First-principles data

Crystal  Space group  Theory  Crystal density [g/cc]  Decomposition energy ΔEd (compound minus competing phases) [meV atom⁻¹]  experimental value
W3Fe2O12  Pc  r²SCAN+U  6.01  57  W3Fe2O12 (tetragonal): density = 7150 kg/m³